reaction Si2H6* → 2 SiH3* on Ru/Si-terminated CsCl-type RuSi(110) precovered with 6.2 CO per nm², 0.97 nm² cell; optB88-vdW//rev-vdW-DF2 (remark: not checked against measurements; an adsorbate has partly split; an adsorbed state may be short-lived; it may split as it lands); reaction energy (each species adsorbed separately) -1.46 eV
bare m-ZrO<sub>2</sub>(-111) surface, C atom (bonded to 3 H and C; one of 4 alike) of intact adsorbed SiH2(NEt2)2, coverage 0.75 per nm²; r2SCAN ΔSCF on r2SCAN+rVV10 geometries (remark: its lab check passed, but had no case like this); core-level C 1s binding energy (from the vacuum level of the adsorbate-free surface, calibrated to one measured line) 289.75 eV